compound; space group; system; method; result; experiment
PuAl4; No. 139; -; DFT (r2SCAN); "density 5.90 g/cm³; energy above competing phases 52 meV/atom; cohesive energy 3.79 eV/atom; states at Fermi level 0.54 per eV per atom"; PuAl4 (UAl4 type, Imma): density = 6.02 g/cm³ (X-ray)
Pb2WO5; No. 12; -; DFT (r2SCAN); "density 7.98 g/cm³; energy above competing phases 5 meV/atom; cohesive energy 5.35 eV/atom"; -
KZnP; P213; -; DFT (r2SCAN); "density 3.14 g/cm³; energy above competing phases 106 meV/atom; cohesive energy 2.39 eV/atom"; -
BaScSn; No. 139; -; DFT (r2SCAN); "density 4.82 g/cm³; energy above competing phases 44 meV/atom; cohesive energy 3.78 eV/atom"; -
ordered Hg0.5Cd0.5O; No. 12; -; r²SCAN+rVV10; "density 9.52 g/cm³; energy above competing phases -13 meV/atom; cohesive energy 2.84 eV/atom"; -
CuAu-ordered CuAlS2; -; -; DFT (r2SCAN); "density 3.50 g/cm³; energy above competing phases 13 meV/atom; cohesive energy 4.31 eV/atom"; CuAlS2 (chalcopyrite, I-42d): density = 3.47 g/cm³
Lu3Y2Pt2In; No. 63; -; DFT (r2SCAN); "density 10.31 g/cm³; energy above competing phases 102 meV/atom; cohesive energy 5.22 eV/atom; states at Fermi level 0.89 per eV per atom"; -
WMoO6; P-1; -; r²SCAN+rVV10; "density 6.35 g/cm³; energy above competing phases 51 meV/atom; cohesive energy 6.10 eV/atom"; -
LiCdBO3; No. 174; -; DFT (r2SCAN); "density 4.56 g/cm³; energy above competing phases -19 meV/atom; cohesive energy 5.04 eV/atom"; density = 4.5 g/cm³ (hexagonal, single crystal)
LiSiBO4; Pc; -; DFT (r2SCAN); "density 2.78 g/cm³; cohesive energy 6.12 eV/atom"; -
CsRu2As2; I4/mmm; -; r²SCAN+rVV10; "density 6.78 g/cm³; cohesive energy 4.54 eV/atom; states at Fermi level 0.53 per eV per atom"; -
K3FeO4; I-42m; -; r²SCAN+U; density 2.46 g/cm³; -
Ta2CAs; P63/mmc; -; DFT (r2SCAN); "density 13.12 g/cm³; energy above competing phases -1 meV/atom; cohesive energy 7.27 eV/atom; states at Fermi level 0.29 per eV per atom"; -
Sm3Sc3IrPd2; No. 189; -; DFT (r2SCAN); "density 7.91 g/cm³; energy above competing phases 38 meV/atom; states at Fermi level 1.04 per eV per atom"; -
Sn2GeS6; No. 162; -; r²SCAN+rVV10; "density 4.19 g/cm³; energy above competing phases 53 meV/atom; cohesive energy 3.70 eV/atom"; -
KZnScTe3; No. 63; -; DFT (r2SCAN); "density 4.69 g/cm³; energy above competing phases 8 meV/atom; cohesive energy 3.37 eV/atom"; -
InSbO4; I41md; -; r²SCAN+rVV10; "density 6.83 g/cm³; cohesive energy 4.56 eV/atom"; InSbO4 (monoclinic): density = 6.89 g/cm³
BaMgGa2C6; No. 183; -; DFT (r2SCAN); "density 4.29 g/cm³; energy above competing phases 51 meV/atom; cohesive energy 5.65 eV/atom; states at Fermi level 0.22 per eV per atom"; -
Ti3Ge3Sb2S; No. 129; -; DFT (r2SCAN); "density 6.60 g/cm³; energy above competing phases 59 meV/atom; cohesive energy 4.35 eV/atom; states at Fermi level 0.30 per eV per atom"; -
A15 Ti3Pt; -; -; r²SCAN+rVV10; "density 8.90 g/cm³; energy above competing phases -116 meV/atom; cohesive energy 5.91 eV/atom; states at Fermi level 0.71 per eV per atom"; -
ThRuSb; No. 216; -; DFT-PBE; "density 10.02 g/cm³; energy above competing phases 110 meV/atom; cohesive energy 5.83 eV/atom; states at Fermi level 2.18 per eV per atom"; -
Ca5Pt2As; No. 140; -; DFT (r2SCAN); "density 5.34 g/cm³; energy above competing phases 41 meV/atom; cohesive energy 4.06 eV/atom; states at Fermi level 0.37 per eV per atom"; -
K2BaTe2; No. 12; -; r²SCAN+rVV10; "density 3.45 g/cm³; energy above competing phases 66 meV/atom; cohesive energy 3.32 eV/atom"; -
LaCuAs2; No. 129; -; DFT (r2SCAN); "density 7.00 g/cm³; energy above competing phases 6 meV/atom; cohesive energy 4.38 eV/atom; states at Fermi level 0.23 per eV per atom"; -
CaNb4; P4/nmm; no spin; DFT-PBE; "density 6.32 g/cm³; cohesive energy 5.81 eV/atom; states at Fermi level 1.33 per eV per atom"; -
Ba2PdBi; No. 225; -; r²SCAN+rVV10; "density 7.17 g/cm³; energy above competing phases 252 meV/atom; cohesive energy 3.59 eV/atom; states at Fermi level 0.29 per eV per atom"; -
ReGa2Ge; P42nm; -; DFT (r2SCAN); "density 9.08 g/cm³; energy above competing phases 14 meV/atom; cohesive energy 4.37 eV/atom"; -
CsCl-type ThTe; -; -; DFT (r2SCAN); "density 10.36 g/cm³; energy above competing phases -58 meV/atom; cohesive energy 5.35 eV/atom; states at Fermi level 0.43 per eV per atom"; density = 10.61 g/cm³ (CsCl type, X-ray density)
Sc2O2S; No. 194; -; DFT (r2SCAN); "density 3.78 g/cm³; energy above competing phases -34 meV/atom; cohesive energy 6.68 eV/atom"; -
Cs5GdO4; P-1; -; DFT (r2SCAN); "density 5.25 g/cm³; energy above competing phases 8 meV/atom; cohesive energy 3.67 eV/atom"; -
NaErCl4; No. 13; -; DFT (r2SCAN); "density 3.42 g/cm³; energy above competing phases -3 meV/atom"; -
LiLa2Ru; No. 225; -; r²SCAN+rVV10; "density 6.76 g/cm³; energy above competing phases 132 meV/atom; cohesive energy 4.28 eV/atom; states at Fermi level 0.61 per eV per atom"; -